First-principles data

At the r2SCAN meta-GGA level, cubic Y<sub>7</sub>Hf in Fm-3m shows a formation energy of 0.15 eV atom⁻¹.
According to r2SCAN meta-GGA, trigonal Mn<sub>3</sub>CrTe<sub>4</sub> in P-3m1 has a 5p-projected electron count per Te site in the occupied bands of 4.9 and an occupied Te 5p band center relative to the Fermi level of -3.48 eV.
At the r2SCAN meta-GGA level, MgPd5Ga in P4/mmm shows a 4d-projected electron count per Pd site in the occupied bands of 9.4, an occupied Pd 4d band center relative to the Fermi level of -2.45 eV, a 4s-projected electron count per Ga site in the occupied bands of 1.2, an occupied Ga 4s band center relative to the Fermi level of -6.85 eV, a 4p-projected electron count per Ga site in the occupied bands of 2.0 and an occupied Ga 4p band center relative to the Fermi level of -3.35 eV.
According to r2SCAN meta-GGA, SrIrGa2 in Pmmn has an average QTAIM atomic volume of Sr of 20.3 Å^3, an average QTAIM atomic volume of Ir of 29.9 Å^3 and an average QTAIM atomic volume of Ga of 18.3 Å^3.
At the r2SCAN+U shifted to the HSE06 gap level, MnP2O7 in P21/c shows a long-wavelength refractive index of 1.93, an electronic part of the relative permittivity (ε<sub>el</sub>) of 3.74, a refractive index n (λ = 589 nm) of 2.03, a static electronic birefringence of 0.116, a birefringence Δn at 589 nm of 0.161 and an Abbe number V<sub>d</sub> of 12.
At the r2SCAN+rVV10 level, C4H14Cl4N2Sn in P21/c shows a b-axis electron effective mass of 1.6 m₀, an electron mass 3° off the [10−1] direction of 11 m₀ and a CB effective mass m<sub>e</sub>* at 26° from the a* direction of 41 m₀.
According to r2SCAN + spin-orbit coupling, triclinic RbNTeO<sub>3</sub>F<sub>4</sub> in P-1 has a valence-band spin splitting of 0.00 meV, a valence-band spin-splitting coefficient α of 0.00 eV Å, a conduction-electron spin splitting of 0.00 meV and a conduction band spin splitting parameter α<sub>c</sub> of 0.00 eV Å.
At the r2SCAN shifted to the HSE06 gap level, trigonal Tl<sub>3</sub>NpBr<sub>2</sub>F<sub>6</sub> in P-3m1 shows a n(E ⊥ c) at 589 nm of 2.03 and an index of refraction for c-polarized light (589 nm) of 2.11.